Computed values

reaction Ti(CH2)(CH3)Cp2* → Ti(CH3)Cp2* + CH2* on Si-terminated TiSi(210) (axes b < c < a)
functional: rev-vdW-DF2
Ti-C bond length in the transition state (breaking bond): 3.82 Å
transition-state imaginary-mode wavenumber with immobile slab atoms, sign dropped: 199 cm⁻¹
Bader charge on the adsorbate in the transition state (net): -0.75 e
ZPVE correction to the forward barrier height: -0.08 eV

the reaction TiCpCl3* → TiCl3* + (Cp)* on Si/Ti-terminated Ti5Si3(0001)
functional: rev-vdW-DF2
remark: the program warned about an electronic state; it probably has a faster way to split; the saddle is mainly another motion than the bond's breaking
Ti-C bond length in the transition state (breaking bond): 2.25 Å
transition-state imaginary-mode wavenumber with immobile slab atoms, sign dropped: 101 cm⁻¹
Bader charge on the adsorbate in the transition state (net): -0.89 e
ZPVE correction to the forward barrier height: -0.09 eV

the reaction Ti(cyclo[CCHCHCHCH])(CH3)2(Cp)* → Ti(CH3)2(Cp)* + cyclo[CCHCHCHCH]* on Si-terminated C49-TiSi2(021) (axes a < c < b)
functional: rev-vdW-DF2
remark: DFT didn't follow the whole path
Ti-C bond length in the transition state (breaking bond): 2.96 Å
transition-state imaginary-mode wavenumber with immobile slab atoms, sign dropped: 61 cm⁻¹
Bader charge on the adsorbate in the transition state (net): -0.74 e
ZPVE correction to the forward barrier height: -0.10 eV